Calculated properties

[r2SCAN] cubic boron arsenide (#216), H_{i}, charge -1, C3v symmetry, local vibrational mode: the 2nd highest of 4, a bend or wag of H across its bond to B, 2-fold degenerate: wave number within the harmonic approximation = 1193 cm⁻¹, harmonic vibrational frequency (64-site supercell, single k-point) = 1222 cm⁻¹, ω_harm (defect H → D) = 858 cm⁻¹
[RPBE at r2SCAN's lattice] cubic yttrium oxide (#206), O_{i}–Hf_{Y}, charge -1, C1 symmetry, local vibrational mode: the highest of 3, mainly a stretch of Hf-O (remark: its lab check passed, but had no case like this): wave number within the harmonic approximation = 669 cm⁻¹
[HSE06 at r2SCAN's lattice] zinc-blende gallium arsenide, O_{As}–B_{Ga}, charge +1, Cs symmetry, local vibrational mode: the 2nd highest of 4 (remark: the structure may be metastable in r2SCAN): harmonic vibrational frequency (64-site supercell, single k-point) = 560 cm⁻¹
[rev-vdW-DF2] La2O3(0001) (hexagonal, hydroxylated, 10.0 OH/nm²), band of the bend of OH bonded to three La (the highest in wavenumber of 3 such; one mode per cell) at the reacting site after the step O-H* + HfCl4 → O-HfCl3* + HCl, 1.2 nm² cell (remark: such values missed their lab check in r2SCAN+rVV10; one of several forms of this termination; the product may have lower forms): wave number (harmonic) = 695 cm⁻¹
[PBEsol] NH2/NH-terminated β-Si3N4(0001) (6.0 NH2 nm⁻², 6.0 NH nm⁻²), band of the Mo-N stretch of N bonded to Mo and Si (mixed with the twist of NH2 bonded to two Si; Si-N stretch of N bonded to Mo and Si; one mode per cell) at the reacting site after the step N-MoF5* + N2H4 → N-MoF4(NHNH2)* + HF (earlier: MoF6 binds at N-H and loses F as HF; one surface proton had also moved), 1.5 nm² cell (remark: such values missed their lab check in r2SCAN+rVV10; the product may have lower forms): wave number (harmonic) = 1066 cm⁻¹
[r2SCAN+rVV10] adsorbate-free Ru(0001), band of the C-H stretch of CH3 bonded to N (the highest in wavenumber of 7 such; 2 modes per cell) at the reacting site after the step Ta(NMe2)5 → Ta(NMe2)4* + NMe2*, 1.0 nm² cell (remark: such values missed their lab check in r2SCAN+rVV10; the product may have lower forms): mean harmonic wavenumber weighted by IR intensity = 3176 cm⁻¹, band position with Morse anharmonic correction = 3044 cm⁻¹, harmonic wavenumber after deuteration (H → D) = 2340 cm⁻¹
[PBEsol] α-cristobalite SiO2(101) with 4.9 single silanols per nm², band of the O-H stretch of hydrogen-bonded OH bonded to Si (one mode per cell) at the reacting site before the step O-MoOCl3* + NH3 → O-MoOCl2(NH2)* + HCl (earlier: MoOCl4 binds at O-H and loses Cl as HCl), 1.6 nm² cell (remark: such values missed their lab check in r2SCAN+rVV10): wave number (harmonic) = 3431 cm⁻¹
[HSE06-D3(BJ)] bare MgO(100) surface, band of the antisymmetric C-H stretch of CH3 bonded to Si (4 modes per cell) at the reacting site after the step SiMe3(NMe2) → SiMe3* + NMe2*, 1.4 nm² cell (remark: such values missed their lab check in r2SCAN+rVV10; the product may have lower forms): mean harmonic wavenumber weighted by IR intensity = 3132 cm⁻¹
[r2SCAN] ZnTe (F-43m), Al on Zn's site next to interstitial H, charge 0, C3v symmetry, local vibrational mode: the highest of 3, mainly a stretch of Al-H: wave number within the harmonic approximation = 1791 cm⁻¹, harmonic vibrational frequency (64-site supercell, single k-point) = 1773 cm⁻¹, ω_harm (defect H → D) = 1286 cm⁻¹
[PBEsol] HfO2(-111) (monoclinic, clean surface), band of the Hf-F stretch of F bonded to Hf and Mo (mixed with the Hf-F stretch of F bonded to two Hf; the 3rd highest in wavenumber of 3 such; one mode per cell) at the reacting site after the step MoF6 → MoF5* + F*, 1.3 nm² cell (remark: such values missed their lab check in r2SCAN+rVV10; other bonds also changed, which the equation doesn't show; the product may have lower forms; less sure, as it couples to atoms that were held): wave number (harmonic) = 418 cm⁻¹
[PBEsol] bare GaN(10-10), band of the antisymmetric C-H stretch of CH3 bonded to N (the 2nd highest in wavenumber of 3 such; 12 modes per cell) at the reacting site after the step Hf(NMe2)4 → Hf(NMe2)3* + NMe2*, 1.0 nm² cell (remark: the product may have lower forms): mean harmonic wavenumber weighted by IR intensity = 2934 cm⁻¹
[rev-vdW-DF2] adsorbate-free Mo(110), band of the antisymmetric N-C stretch of CH3 bonded to N (mixed with the rock of CH3 bonded to N; one mode per cell) at the reacting site before the step NMe2* + H* → HNMe2 (earlier: HNMe2 dissociates at a bond to H), 1.1 nm² cell (remark: such values missed their lab check in r2SCAN+rVV10): wave number (harmonic) = 1080 cm⁻¹
[PBEsol] molybdenite (molybdenum disulfide) (#194), P_{S}–O_{S}, 2H polytype, at the measured lattice, charge -1, C3v symmetry, local vibrational mode: the 2nd highest of 3, 2-fold degenerate (remark: may lie within the host's longitudinal optical band): wave number within the harmonic approximation = 482 cm⁻¹
[r2SCAN+rVV10] clean (100) face of germanium with p(2×2)-ordered buckled dimers, band of the rock of CH2 bonded to C and N (mixed with the rock of CH3 bonded to C; the lower in wavenumber of 2 such; 4 modes per cell) at the reacting site after the step Hf(NEtMe)4 → Hf(NEtMe)3* + NEtMe*, 1.3 nm² cell (remark: the product may have lower forms): mean harmonic wavenumber weighted by IR intensity = 788 cm⁻¹, harmonic wavenumber after deuteration (H → D) = 586 cm⁻¹
[PBEsol] hydroxylated α-Al2O3(0001) surface with 15.3 bridging OH groups per nm², band of the bend of OH bonded to two Al (the lower in wavenumber of 2 such; 2 modes per cell) at the reacting site before the step O-H* + RuCp2 → O-Ru(C5H5)* + CpH, 1.4 nm² cell (remark: such values missed their lab check in r2SCAN+rVV10; less sure, as it couples to atoms that were held): mean harmonic wavenumber weighted by IR intensity = 761 cm⁻¹
[r2SCAN+rVV10] adsorbate-free W(110), band of the antisymmetric W-O stretch of O bonded to Mo and two W (one mode per cell) at the reacting site after the step MoO2Cl2 → MoO2Cl* + Cl*, 1.1 nm² cell (remark: such values missed their lab check in r2SCAN+rVV10; the product may have lower forms): wave number (harmonic) = 320 cm⁻¹
[RPBE at r2SCAN's lattice] anatase titanium dioxide (#141), N_{O}–N_{O}, charge +2, Ci but nearly C2h symmetry, local vibrational mode: the only one, mainly a stretch of N-N (remark: its lab check passed, but had no case like this): wave number within the harmonic approximation = 1525 cm⁻¹
[HSE06 at r2SCAN's lattice] zinc-blende gallium antimonide (#216), Be_{Ga}, charge -1, Td symmetry, local vibrational mode: the only one, 3-fold degenerate: harmonic vibrational frequency (64-site supercell, single k-point) = 430 cm⁻¹
[r2SCAN] CuAu-type In0.5Ga0.5As, V_{Ga}–S_{As}, In and Ga in alternate (001) planes (the real alloy is mostly random), charge -2, Cs symmetry, local vibrational mode: the 2nd highest of 2: wave number within the harmonic approximation = 285 cm⁻¹, harmonic vibrational frequency (64-site supercell, single k-point) = 288 cm⁻¹, harmonic LVM frequency with the defect's S as S-34 instead of S-32 = 278 cm⁻¹
[PBEsol at r2SCAN's lattice] wurtzite zinc oxide, Si_{Zn}–Ag_{Zn}, charge +1, C1 symmetry, local vibrational mode: the highest of 5, mainly a stretch of O-Si (remark: its lab check passed, but had no case like this): wave number within the harmonic approximation = 876 cm⁻¹
[r2SCAN] monoclinic ZrO2 (P21/c), N on O's site next to Sr on Zr's site, charge +3, at a 3-fold site of O, C1 symmetry, local vibrational mode: the highest of 2 (remark: its lab check passed, but had no case like this): wave number within the harmonic approximation = 1269 cm⁻¹, harmonic wavenumber after ¹⁴N → ¹⁵N isotopic substitution at the defect N atom = 1246 cm⁻¹, harmonic frequency ω with an O atom 1.27 Å away from the defect's N labeled as ¹⁸O instead of ¹⁶O = 1251 cm⁻¹
[r2SCAN+rVV10] H-terminated Si(100)-(2×1) (one H per dimer atom), band of the symmetric C-H stretch of CH3 bonded to N (2 modes per cell) at the reacting site after the step Si-H* + Mo(NtBu)2(NMe2)2 → Si-Mo(NtBu)2(NMe2)* + HNMe2, 1.2 nm² cell (remark: the product may have lower forms): mean harmonic wavenumber weighted by IR intensity = 2955 cm⁻¹, band position with Morse anharmonic correction = 2823 cm⁻¹, harmonic wavenumber after deuteration (H → D) = 2124 cm⁻¹
[PBEsol] amorphous InGaZnO4 with a surface OH density of 6.9 nm⁻², band of the Si-H stretch of SiH2 bonded to N and O (the higher in wavenumber of 2 such; one mode per cell) at the reacting site before the step O-SiH2(NEt2)* + H2O → O-SiH2(OH)* + HNEt2 (earlier: SiH2(NEt2)2 binds at O-H and loses NEt2 as HNEt2), 1.2 nm² cell (remark: such values missed their lab check in r2SCAN+rVV10; one small patch, and a learned potential made the glass): wave number (harmonic) = 2134 cm⁻¹
[rev-vdW-DF2] adsorbate-free Ag(111), band of the rock of CH3 bonded to Si (mixed with the antisymmetric Si-C stretch of CH3 bonded to Si; the 3rd highest in wavenumber of 3 such; 2 modes per cell) at the reacting site after the step SiMe3(NMe2) → SiMe3* + NMe2*, 1.2 nm² cell (remark: such values missed their lab check in r2SCAN+rVV10; the product may have lower forms): mean harmonic wavenumber weighted by IR intensity = 662 cm⁻¹
[r2SCAN] zinc-blende indium phosphide (#216), P_{In}–P_{In}, charge +2, Cs symmetry, local vibrational mode: the 8th highest of 12 found about its light atoms, in a phonon gap (remark: its lab check passed, but had no case like this; the defect has a further local mode, which wasn't calculated; further local modes may be missing; may depend on the cell's size and k-points): wave number within the harmonic approximation = 227 cm⁻¹
[PBEsol] adsorbate-free Ir(111), band of the bend of CH bonded to two C, Ir and Pt (mixed with the C-C stretch of CH bonded to two C and Pt; C-C stretch of CH2 bonded to C and Ir; the 3rd highest in wavenumber of 5 such; one mode per cell) at the reacting site after the step Pt(MeCp)Me3 → C9H15Pt* + H* (Pt(MeCp)Me3 dissociates at a C-H bond of the ring's methyl), 1.0 nm² cell (remark: such values missed their lab check in r2SCAN+rVV10; the product may have lower forms): wave number (harmonic) = 1170 cm⁻¹
[rev-vdW-DF2] adsorbate-free Rh(111), band of the C-H stretch of CH3 bonded to two Rh (the lower in wavenumber of 2 such; one mode per cell) at the reacting site after the step AlMe3 → AlMe2* + Me*, 1.0 nm² cell (remark: such values missed their lab check in r2SCAN+rVV10; the product may have lower forms): wave number (harmonic) = 2279 cm⁻¹